Si (Fd$\bar{3}$m), (111) cleavage through a layer of substitutional C on Si sites, 1.95 C per nm² or 1 per 4 primitive cells of the plane, neutral cell, cut between atomic planes 2.36 Å apart
functional: r2SCAN+rVV10 on r2SCAN geometries
remark: not checked against measurements; may be of another magnetic state; may depend on the slab's thickness; less certain, as the guest may lift the face's reconstruction
relaxed ΔW$_{sep}$ per C atom (bulk-to-surface E$_{seg}$, negative if embrittling): -0.47 eV
relative shift of the relaxed separation work from the pure-crystal value: -4.5 %
relaxed W$_{sep}$ (total for the two surfaces): 3.15 J m-2